Calculated properties

Within r2SCAN with HSE06 band edges, the Cu_i defect in Sc2(CN2)3 (R-3c) is found to have a ZPL of the conduction-band-to-defect transition (initial charge state +2) of 3.59 eV, a relaxation energy for electron capture in charge state +2 of 0.80 eV, a ⟨ħω⟩ (e⁻ capture, initial q = +2) of 71 meV, a classical barrier height E_b for radiationless electron capture at defect charge +2 of 2.44 eV, a photoluminescence peak energy for radiative recombination of a conduction-band electron with the defect in charge state +2 of 2.79 eV and a PL band width W(300 K) for electron capture by the +2 state of 0.60 eV.

Within r2SCAN+rVV10 with HSE06 band edges, the Te_i defect in CdBeTe2 (I-42d) is found to have a ZPL of the conduction-band-to-defect transition (initial charge state +1) of 2.34 eV, a relaxation energy for electron capture in charge state +1 of 0.16 eV, a ⟨ħω⟩ (e⁻ capture, initial q = +1) of 28 meV, a lower bound on the Huang–Rhys factor S for electron capture in charge state +1 of 5.7, a classical barrier height E_b for radiationless electron capture at defect charge +1 of 7.48 eV and a photoluminescence peak energy for radiative recombination of a conduction-band electron with the defect in charge state +1 of 2.18 eV.